DFT results

crystal & space group & method & electron effective mass [m_e] \\
\hline
gibbsite AlO$_{3}$H$_{3}$ & P2$_{1}$/c, No. 14 & r²SCAN+rVV10 & 0.48 \\
monoclinic IrBiBr$_{6}$ & C2, No. 5 & r²SCAN+rVV10 & 1.50 \\